DFT results

1. otherwise hydrogen-covered silicon (001)-(2×1) surface, reaction GeH2* → Ge* + H2(g) (elimination from an adsorbed fragment; the group's H leaves with one of its own H atoms) bridging neighbouring atoms of two dimers in one row (Si and Si), slab model with a 2.36 nm² lateral cell: rev-vdW-DF2//r²SCAN+rVV10 (remark: not checked against measurements) activation energy Ea 1.49 eV, reverse activation energy from the adsorbed products 1.06 eV
2. hydroxylated α-cristobalite SiO2(101) with 4.9 single silanols per nm², reaction O-SiMe3* + InMe3 → O-InMe2* + SiMe4 (inhibitor's displacement; following O-H* + SiMe3(NMe2) → O-SiMe3* + HNMe2; the grafted Si is bonded to one O of the surface), slab model with a 1.63 nm² lateral cell: rev-vdW-DF2//r²SCAN+rVV10 (remark: not checked against measurements) activation barrier from the adsorbed state 2.11 eV, apparent activation energy (TS relative to the separated reactants) 1.34 eV, reverse activation energy from the adsorbed products 2.01 eV, overall activation energy, largest rise from any state to a later one, with desorption included 2.11 eV